{"formula": "TiO2 in the rutile structure with Sc on 2 of the Ti sites and 1 O site left vacant in 8 formula units", "case": "film orientation: (001), biaxial strain: -2%, configuration: lowest-energy found, space group: Imm2, axes: ideal rutile (a ≤ b)", "xc": "PBEsol", "remark": "not checked against measurements; undoped rutile TiO2 comes out much too soft; includes local shifts around the defects", "average a-axis polar displacement of titanium atoms [Å]": 0.053, "site-averaged Ti polar displacement δ_b [Å]": 0.053, "average polar displacement of Ti along c [Å]": 0.000, "ionic contribution to the polarization based on formal charges [μC/cm2]": 7.9}
{"formula": "a-Si3N4 surface bearing 4.3 NH2 groups and 4.3 NH groups per nm²", "case": "methanethiol adsorbed, simulation cell cross-section 1.16 nm²", "xc": "HSE06-D3(BJ)//r2SCAN+rVV10", "remark": "not checked against measurements; one patch of a glass that a learned potential made; the slab has a lower form", "energy of molecular adsorption, with negative values meaning bound [eV]": -0.70}
{"formula": "single Cu adatom at an Mg-substituted B-type step of Cu(111), with every second edge atom replaced by Mg", "xc": "transition-state theory on RPBE with r2SCAN+rVV10's prefactor", "remark": "the same calculation in r2SCAN+rVV10 missed its lab check on barriers; the adatom is metastable, as it's lower once it enters or rearranges the surface; the added element's arrangement is assumed", "terrace diffusion hop rate per path at 25 °C [s⁻¹]": 7.4e+10}
{"formula": "La on Hf's site in a stack of amorphous HfO2 between Ru(0001) electrodes", "case": "2.6 Å from the electrode's outer plane at interface 1, at a site bonded to 5 O + 3 Ru, 10.5×10¹³ per cm²", "xc": "r2SCAN", "remark": "one site in one model", "number of electrons transferred from the defect to the electrode (Bader)": -0.36, "shortest bond length of the La atom, to O [Å]": 2.22, "Bader charge of the La atom [e]": 2.01}
{"formula": "single Ti_Si defect 1.9 Å beneath the Si-terminated TaSi2(10-12) surface", "xc": "rev-vdW-DF2", "remark": "this method missed its lab check on pure metals", "Ti_Si defect formation energy with chemical potentials from solid Ti and solid Si [eV]": 0.96, "energy of segregation from the corresponding site 4.2 Å deep to this site (negative if favorable) [eV]": 0.04}
{"formula": "elementary step N2H4* → 2NH2* on the Mo(111) surface", "xc": "harmonic transition-state theory on optB88-vdW//rev-vdW-DF2", "remark": "the same calculation in rev-vdW-DF2 missed its lab check on barriers", "lg(k_fwd/s⁻¹) at 200 °C": 11.6, "lg(k_fwd/s⁻¹) at 300 °C": 11.9, "lg(k_fwd/s⁻¹) at 400 °C": 12.2, "log10 of the reverse rate constant in s⁻¹ at 300 °C, per site at unit coverages": -14.9, "reactive sticking coefficient at 300 °C (log10)": 0.0}
{"formula": "anti-aligned van der Waals bilayer of PtSe2 with an AbC bottom layer and a CbA top layer", "case": "-2% in-plane biaxial strain, sites labeled bottom to top, uppercase for anions and lowercase for cations", "xc": "HSE06-D3(BJ) on r2SCAN+rVV10 geometries", "remark": "not checked against measurements; sensitive to the layer spacing, which this method didn't relax", "ΔE vs. AbC AcB stacking [meV per unit cell]": 186.85}
{"formula": "Y/Nb-codoped HfO2 in the antipolar Pbca phase, 3.12 cation% Y and 3.12 cation% Nb", "case": "cell and ions relaxed to zero stress, single Hf30YNbO64 SQS cell", "xc": "HSE06 on r2SCAN+rVV10 geometries", "remark": "not checked against measurements", "computed band gap (counting any defect levels) [eV]": 4.74}
{"formula": "an interstitial O2 molecule in amorphous In-Ga-Zn oxide (In:Ga:Zn = 3:1:2)", "case": "at a site beside a void where it rests at charge 0 as a triplet O2 molecule, with O bonded to no metal, and O bonded to no metal", "xc": "r2SCAN", "remark": "a learned potential made the glass; not checked against measurements, and a related check on crystals missed; one site in one model; includes a lasting rearrangement of the glass", "effective correlation energy U [eV]": -0.18}
{"formula": "sixth intermediate in the aqueous cleavage of the Si-N bond of Si(CH3)(NH2)2-NHSiH3 (a cluster model of SiCN) by HF", "case": "3 further explicit waters, etchant at 1 mol/L, associative path; at this point: adduct", "xc": "B3LYP-D4/C-PCM", "Si–N(leaving group) distance [Å]": 2.063}
{"formula": "gas-phase reaction Sb(OiPr)3 + H2O → Sb(OH)(OiPr)2 + iPrOH", "xc": "transition-state theory on ωB97M-V//PBE0-D3(BJ)", "remark": "not checked against measurements; the barrier from the reactants' complex may be much higher", "log10 of the pseudo-first-order rate coefficient (s⁻¹) at 200 °C under 100 Pa of the co-reactant": -2.3, "log10 of the pseudo-first-order rate coefficient (s⁻¹) at 300 °C under 100 Pa of the co-reactant": -1.5, "log10 of the pseudo-first-order rate coefficient (s⁻¹) at 400 °C under 100 Pa of the co-reactant": -1.0}
{"formula": "reactant complex of the gas-phase reaction Hf(CH3)2Cp2 + Si(OH)2(OSiH3)2 → Hf(OSi(OH)(OSiH3)2)(CH3)Cp2 + CH4", "case": "singlet; second reactant: a molecular model of a geminal silanol; surface modeled: silica", "xc": "r2SCAN-D4//ωB97X-D3(BJ)", "remark": "not checked against measurements", "H(298 K) − ΣH(free reactants, 298 K) [kJ mol⁻¹]": -27.9}
{"formula": "a-InGaZnO4 (cooling rate 270 K/ps)", "case": "O atom (bonded to 2 Ga and 1 Zn; 2.75 Å from the defect) at interstitial H (charge +1; as a hydroxyl; nearest metals Ga at 2.3 Å, Ga at 2.7 Å, Zn at 2.7 Å, In at 2.8 Å and Zn at 3.0 Å)", "xc": "r2SCAN", "remark": "such values missed their lab check; a learned potential made the glass", "NQCC C_Q for ¹⁷O [MHz]": 3.69, "electric field gradient asymmetry parameter": 0.89}
{"formula": "surface-bound CH3NH2 on PtSi (011) in the b < a < c axis setting, Si-terminated", "xc": "detailed balance with unit sticking on RPBE//rev-vdW-DF2", "remark": "the same calculation in rev-vdW-DF2 missed its lab check on binding energies", "log10(k_des/s⁻¹) at 200 °C": 8.2, "log10(k_des/s⁻¹) at 300 °C": 9.7, "log10(k_des/s⁻¹) at 400 °C": 10.6}
{"formula": "interstitial Mo impurity in hydrogenated silicon carbonitride dielectric (amorphous SiCN:H, [H] = 39 at.%)", "case": "q = 0, cell-to-cell mean", "xc": "HSE06 on r2SCAN geometries", "remark": "not checked against measurements; the glass is a bond-switching model; an electronic state is unsure; a saddle is unconfirmed; a lower path may be missing; charge or spin leaves the guest in some cells", "effective migration barrier over 10 Å, measured from the lowest site [eV]": 4.97}
{"formula": "interfacial W in the Mo(110)/N-TaN(0001) coincidence interface (N-terminated TaN, WC structure type)", "case": "A = 1.05 nm² per solute, coincidence lattice of 15:14 surface meshes, azimuthal rotation 0.4°, TaN strained by 1.4% and -0.7%", "xc": "RPBE", "remark": "not checked against measurements; an idealized interface, with no sites tried inside the TaN", "E_seg,min (from a bulk Mo substitutional site, negative if bound) [eV]": -0.01}